Crystal & Space group & Case & Functional & Result \\
\hline
orthorhombic lead tin sulfide Pb$_{3}$SnS$_{4}$ & Pmm2, orthorhombic & -2.4% [010] uniaxial strain & rev-vdW-DF2 & longest Sn–X distance (X = first-shell neighbor) 3.233 Å; average strain perpendicular to the loading direction 0.803 % \\
monoclinic Sn$_{3}$SeTe$_{2}$ & C2/c, monoclinic & -1.6% isotropic strain within the (001) plane & DFT-r2SCAN & longest Sn–X distance (X = first-shell neighbor) 3.219 Å; relative change in the (001) interplanar spacing 1.739 % \\
orthorhombic PtSnS$_{2}$Te$_{2}$ & Imm2, orthorhombic & +2% [010] uniaxial strain & DFT-r2SCAN & longest Sn–X distance (X = first-shell neighbor) 2.938 Å; average strain perpendicular to the loading direction -0.504 % \\
SnS2 & P21/c & -2% biaxial strain in the (100) plane & HSE06+D3 & longest Sn–X distance (X = first-shell neighbor) 2.413 Å; relative change in the (100) interplanar spacing 1.044 % \\
monoclinic tin germanide SnGe & C2/m, monoclinic & +1.6% isotropic strain within the (001) plane & DFT-r2SCAN & longest Sn–X distance (X = first-shell neighbor) 2.843 Å; relative change in the (001) interplanar spacing -1.046 % \\
SnC2O4 & C2/c & -1.5% biaxial strain in the (001) plane & r2SCAN+rVV10 & longest Sn–X distance (X = first-shell neighbor) 2.376 Å; relative change in the (001) interplanar spacing 1.061 % \\
Sn4GeSiC2 & Pm & +3% uniaxial strain along [100] & DFT-r2SCAN & longest Sn–X distance (X = first-shell neighbor) 2.926 Å; average strain perpendicular to the loading direction -0.844 % \\
Sn4Ge4SeSTe6 & No. 6 & +1% (001) biaxial strain & DFT-HSE06 & longest Sn–X distance (X = first-shell neighbor) 3.408 Å; relative change in the (001) interplanar spacing -1.232 % \\